First-principles data

CCSD(T)//ωB97X-D3(BJ) gives the gas-phase oxidative addition RhCl(CO) + HF → RhHClF(CO) (remark: the same calculation in ωB97M-V missed its lab check on transition metals' reaction enthalpies) an enthalpy change of the reaction at 298 K of -18.3 kJ mol⁻¹.

r²SCAN predicts that the Mn_Ti substitutional defect at the (131) twin boundary in C54-type TiSi₂ (solute coverage of one atom per 0.73 nm², a < b < c setting) (remark: not checked against measurements) has a Rice-Wang embrittlement energy per solute atom, signed negative for embrittlers and positive for cohesion enhancers, solute at its lowest-energy site on either fracture surface of -0.71 eV, a change in work of separation per unit area (solute at its most stable site on either fracture surface) of -0.16 J/m2 and a free surface segregation energy E_seg (bulk TiSi₂ substitutional reference, solute in its lowest-energy site on either fracture surface, exothermic negative) of -1.01 eV.

r²SCAN+rVV10 gives a 4-atom tantalum nucleus on the surface of monolayer MoSe₂ (remark: this method missed its lab check; reactions weren't searched for, so a lower one may exist) an energy difference E(surface bonds broken) − E(lowest intact form) of -3.75 eV.

harmonic transition-state theory on optB88-vdW//rev-vdW-DF2 predicts that the reaction CoO(Cp)* → Co(Cp)* + O* on Co(0001) (remark: the same calculation in rev-vdW-DF2 missed its lab check on barriers) has a log10 of the forward rate constant in s⁻¹ at 200 °C of 8.6, a log10 of the forward rate constant in s⁻¹ at 300 °C of 9.4, a log10 of the forward rate constant in s⁻¹ at 400 °C of 9.9 and a lg(k_rev/s⁻¹) at 300 °C, site-normalised, unit coverages of 8.9.

GGA-PBEsol gives Cl diffusion along the Σ13 (431)[-111] symmetric tilt grain boundary in fcc Cu (remark: the same calculation in r2SCAN missed its lab check) a segregation energy relative to the most stable site in bulk Cu (negative = favourable) of -1.12 eV.

HSE06-D3(BJ)//r²SCAN+rVV10 with a ωB97M-V cluster correction predicts that the reaction Si-O-H* + SiH(NMe2)3 → Si-O-SiH(NMe2)2* + HNMe2 (next cycle's ligand exchange; following O-H* + SiCl4 → O-SiCl3* + HCl and then O-SiCl3* + H2O → O-SiCl2(OH)* + HCl and then O-SiCl2(OH)* + H2O → O-SiCl(OH)2* + HCl and then O-SiCl(OH)2* + H2O → O-Si(OH)3* + HCl; the grafted Si is bonded to one O of the surface) on α-cristobalite SiO2(101) with 4.9 single silanols per nm² (1.63 nm² cell) (remark: not checked against measurements) has an adsorption energy E_ads of the reactant (negative = exothermic) of -1.18 eV, a reaction energy with reactants and products at infinite separation of -1.02 eV, a reaction energy ΔEr before product desorption, referenced to the separated reactants of -1.30 eV and an energy required to desorb the gaseous product of 0.28 eV.

RPBE//rev-vdW-DF2 gives the reaction Ru(tmm)(CO)3* → Ru(CO)3* + tmm* on Al-terminated RuAl(100) precovered with 14.9 Al per nm² (1.61 nm² cell, tmm: trimethylenemethane) (remark: the surface itself rearranges; an adsorbed state may be short-lived; the barrier may be far too high, as the path may not begin at the reactant's lowest pose; the layer is metastable; the path may rise further; only an estimate, as no saddle converged; the reactant is unbound in this method, so this means little) an activation energy from the adsorbed reactant of 0.71 eV.

r²SCAN gives Ag on Ga's site in zinc-blende GaP in F-43m (net spin 2 μB at charge 0 and 1 μB at charge -1) (remark: the spin is unsure) a ΔQ in the one-dimensional configuration coordinate diagram (0/-1) of 1.56 amu^½ Å and a maximum atomic displacement between charge states 0 and -1 of 0.07 angstrom.

r²SCAN predicts that rock salt ZnO with Na on 8.33% of the cation sites and Y on 8.33% of the cation sites (stress-free, one quasi-random Zn40Na4Y4O48 cell) (remark: the same calculation in r2SCAN+rVV10 missed its lab check) has an energy referenced to the wurtzite polymorph of 95.7 meV per formula unit.

harmonic transition-state theory on RPBE//rev-vdW-DF2 predicts that the splitting of surface-bound HCOOH into surface-bound CHOH and O on the ruthenium (101̄5) surface already carrying 1.8 cyclopentadienyl ligands per square nanometer (1.69 nm² surface supercell) (remark: any barrier to entering the layer is left out) has a log10(sr) at 300 °C, with sr the reactive sticking coefficient without blocking by the layer of -8.4.

HISS gives a regular Si-O bond near the interface of SiO2 on relaxed Si0.25Ge0.75(001) (2.1 Å into the amorphous SiO2 from interface 1, total charge 0, reaction: among the atoms of Si-O + H2, a step that breaks Si-O and H-H and forms Si-H and O-H) (remark: one path at one site in one model; a more direct path may be much lower; not checked against measurements) a barrier for the forward reaction of 3.20 eV and a barrier height for the reverse reaction of 1.33 eV.

LAK ΔSCF on r²SCAN geometries predicts that a Ga atom (neighbours O at 1.81, 1.84 and 1.85 Å; H at 1.61 Å; nearest metal Zn at 2.95 Å; 1.61 Å from the defect) at an O vacancy holding one H (charge +1; as H on metal; the missing O was bonded to 1 Ga and 3 Zn; nearest metals Zn at 1.9 Å, Ga at 2.0 Å, Zn at 2.0 Å, Zn at 2.4 Å and Zn at 3.1 Å) in amorphous gallium-zinc oxide (1:5 Ga:Zn) (remark: not checked against measurements; a learned potential made the glass; without the cell's charged background, about 0.2 eV higher per unit of positive charge) has a XPS chemical shift ΔEb of the Ga 2p level relative to its mean in the defect-free film of -0.52 eV.

PBEsol on HSE06 geometries predicts that Ru_Ga in gallium nitride (GaN) (charge -1, spin 2, about Cs symmetry, nucleus: Ru with 4 N at 2.13 to 2.16 Å, part of the defect and with the most spin) (remark: not checked against measurements; the ground state is unsure) has an e²Qq/h for ¹⁰¹Ru of 217 MHz.

r²SCAN + a Boltzmann size-effect model gives Ir₃Li in No. 44 ((001)-oriented single crystal, current direction [100], completely diffuse boundary scattering at the surfaces) (remark: not checked against measurements; its bulk resistivity comes from a calculation that missed its lab check) a 295 K resistivity of a 5 nm-thick film of 11.2 uOhm cm, a 295 K resistivity of a 10 nm-thick film of 10.2 uOhm cm and a 295 K resistivity of a 20 nm-thick film of 9.57 uOhm cm.

rev-vdW-DF2//r²SCAN+rVV10 gives initially bare tetragonal SrTiO3(001), TiO2-ended, after replacing 9.9 O per nm² by S (surface unit cell of 1.21 nm²) (remark: a rebuilt layer, which a real surface needn't reach) an E_vac(modified) − E_vac(unmodified), each relative to the potential deep in the slab of 0.77 eV.

rev-vdW-DF2 gives an ordered monolayer of the carboxylic acid C7H6O2 (R-COOH → RCOO* + H*, R = phenyl, H* on a surface anion) on bare (101̄0) surface of AlN (areal density 4.32 nm⁻², 2-molecule supercell) (remark: this kind of calculation missed its lab check; such tilts were far too large) an average angle between the molecular tails and the surface normal of 25 deg.

HSE predicts that an O vacancy with added Cl near the interface of amorphous SiO2 on β-Ga2O3(-201) (1.0 Å into the β-Ga2O3 from interface 1) (remark: one site in one model; this method missed its lab check) has a (+1/0) CTL referenced to the VBM of β-Ga₂O₃ of 4.14 eV.

DD-r²SCAN gives Co_Mg in magnesium oxide (MgO) (N↑ − N↓ equivalent to 2 μB at q = +1 and 3 μB at q = 0, higher-lying local minimum at q = +1) (remark: a lower electronic state was found) a ΔQ in the one-dimensional configuration coordinate diagram (+1/0) of 1.54 amu^½ Å and a maximum atomic displacement between charge states +1 and 0 of 0.17 angstrom.

harmonic transition-state theory on optB88-vdW//rev-vdW-DF2 predicts that HI* dissociation into H* and I* on N(CH₃)₂-covered Mo(110) (N(CH₃)₂ coverage 4.5 nm⁻²) (1.12 nm² surface supercell) (remark: the same calculation in rev-vdW-DF2 missed its lab check on clean surfaces' barriers; the layer rearranges into a higher form than its reference, and a lower one may exist; the saddle is mainly another motion than the bond's breaking) has a log10 of the forward rate constant in s⁻¹ at 200 °C of 9.9, a log10 of the forward rate constant in s⁻¹ at 300 °C of 10.4, a log10 of the forward rate constant in s⁻¹ at 400 °C of 10.8 and a lg(k_rev/s⁻¹) at 300 °C, site-normalised, unit coverages of -8.8.

r²SCAN+rVV10 predicts that HfO₂:In (Pca2₁, 6.25% cation-site substitution, 1.56% of O sites vacant for charge balance) ((001) thin film, in-plane biaxial strain 0%, one Hf₃₀In₂O₆₃ quasirandom supercell, homogeneous ferroelectric switching along the polar/spacer layer-exchange path) has a volume per cation at the transition state of 33.30 Å3 and a calculated band gap (at the transition state) of 4.16 eV.

DD-PBE0 on HSE06 geometries gives O on C's site next to O on C's site in C in Fd-3m (charge -1, spin 1/2, about Cs symmetry, nucleus: C with 3 C at 1.46 to 1.47 Å, 4.36 Å from the atom with the most spin) a ¹³C isotropic hyperfine parameter a_iso of 26.7 MHz, an anisotropic ¹³C HFC A_aniso (A∥ = A_iso + 2A_aniso) of 9.56 MHz and an atomic spin population (Voronoi partitioning) of 0.080 electrons.

HSE gives a Ga vacancy near the Si₃N₄ interface on both polar faces of Al₀.₂₅Ga₀.₇₅N (distance into Al₀.₂₅Ga₀.₇₅N from interface 1 of 3.2 Å, interface 1 being the metal-polar (0001) face of Al₀.₂₅Ga₀.₇₅N against Si₃N₄, neighbours 4 N) (remark: one site in one model; this method missed its lab check) a Fermi contact coupling of 14N at the atom carrying the most spin, charge state -2 of 38.1 MHz.

transition-state theory on RPBE//r²SCAN+rVV10 gives the reaction SiH2I2(g) → SiH2I* + I* (dissociative adsorption; SiH2I goes to the Si rest atom and I to the Si adatom) at an adatom and the nearest rest atom (bare Si and bare Si) on clean Si(111) 2×2 surface with Si adatoms (surface cell area 1.54 nm²) (remark: r2SCAN+rVV10 missed its lab check on barriers) a log10 r (r in s⁻¹ per free site), from the gas phase at 1 Torr and 400 °C of -2.5, a log10 r (r in s⁻¹ per free site), from the gas phase at 1 Torr and 600 °C of -1.8, a log10 r (r in s⁻¹ per free site), from the gas phase at 1 Torr and 800 °C of -1.3 and a log10 r (r in s⁻¹ per free site), from the gas phase at 1 Torr and 1000 °C of -0.9.

r²SCAN gives an In atom (neighbours O at 2.07, 2.12, 2.19, 2.26, 2.29 and 2.35 Å; nearest metal Zn at 3.17 Å) in amorphous In-Ga-Zn oxide (In:Ga:Zn = 3:1:1) (defect-free, quenched sample 7) (remark: not checked against measurements; a learned potential made the glass) an initial-state ΔBE(In 1s) vs. the In mean in the defect-free film of -0.10 eV.

DD-PBE0 on HSE06 geometries predicts that Os_Al in corundum (alumina) (charge +3, spin 1, about C1 symmetry, nucleus: O with 1 Os at 1.90 Å and 3 Al at 1.91 to 2.10 Å, 1.9 Å from the atom with the most spin) has an isotropic hyperfine parameter a for ¹⁷O of -8.37 MHz, an A_dip(¹⁷O) (A∥ = A_iso + 2A_dip) of 8.36 MHz, an electric quadrupole interaction constant eQV_zz/h of O-17 of -3.94 MHz and an atomic spin population (Voronoi partitioning) of 0.186 electrons.

ωB97X-D3(BJ) gives gaseous Mn(SiH3)(CO)5⁻ (doublet, anion of: pentacarbonyl(silyl)manganese) a lowest Hirshfeld spin population among the carbonyl ligands of 0.00 and a maximum net Hirshfeld spin population (α − β) on one metal-bound CO of 0.42.

r²SCAN+rVV10 gives rearranged bare monoclinic HfO₂(001) after adsorption of 11.4 HBr/nm² (surface unit cell of 1.05 nm²) (remark: a rebuilt layer, which a real surface needn't reach; from a provisional projection) an average Br–Hf ICOHP of added Br bonded to 1 Hf of -4.41 eV and an average Br–Hf ICOBI of added Br atoms coordinated to 1 Hf of 0.83.

all-electron r²SCAN ΔSCF on r²SCAN+rVV10 geometries predicts that a Ga atom (bonded to 3 F) of gaseous gallium trifluoride (GaF3) (molecule in isolation) (remark: its lab check passed, but lacked some of these elements) has a Ga 2p3/2 binding energy shift relative to Ga bonded to 3 C in gas-phase trimethylgallium of 3.94 eV.

LAK with a full core hole on r²SCAN geometries predicts that an O atom (neighbours Ga at 1.83 Å (which has 4 O), Zn at 1.93 Å (5 O), In at 2.25 Å (6 O)) in amorphous oxide with a metal composition of In:Ga:Zn = 2:1:1 (quenched structure 8, no defects, broadening of 1 eV, energy axis shifted so the ZnO peak matches experiment) (remark: not checked against measurements; a learned potential made the glass) has a peak absorption cross section at the oxygen K edge (1st peak out of 2) of 1.09 Mb and an O K-edge absorption cross section at the 2nd of 2 peaks of 0.46 Mb.

ωB97M-V/SMD//B3LYP-D4 gives the second intermediate in the aqueous cleavage of the Si-O bond of SiF-O at a corner of the cube Si8O12, whose other corners bear H (a cluster model of SiO2) by HF (3 further explicit waters, etchant at 1 mol/L, associative path; at this point: adduct) a Wiberg bond index of the Si–O bond to the leaving group of 0.33, an IAO-derived charge of the silicon center of 2.00 e and an IAO-derived partial atomic charge on the O being displaced of -0.86 e.

r²SCAN ΔSCF on r²SCAN+rVV10 geometries gives a C atom (bonded to H and 2 C; one of 5 alike) of intact adsorbed aniline on buckled-dimer Si₀.₅Ge₀.₅(100)p(2×2) surface without adsorbates (adsorbate coverage of 0.82 per nm²) (remark: not checked against measurements; one random arrangement of the alloy) an initial-state part of the C 1s shift (relative to C bonded to H and 2 C in gaseous aniline, a mean over 5 such atoms) of 1.67 eV.

detailed balance with unit sticking on optB88-vdW//rev-vdW-DF2 predicts that Cu(hfac)2 adsorbed on Al/Cu-terminated θ-CuAl2(101) (hfac: hexafluoroacetylacetonate) (remark: the same calculation in rev-vdW-DF2 missed its lab check on binding energies; a bond is so stretched that an adsorbate may be little more than its pieces; some starts fell apart, so it may be short-lived) has a log10 of the rate constant for desorption in s⁻¹ at 200 °C of -26.4, a log10 of the rate constant for desorption in s⁻¹ at 300 °C of -18.6 and a log10 of the rate constant for desorption in s⁻¹ at 400 °C of -13.2.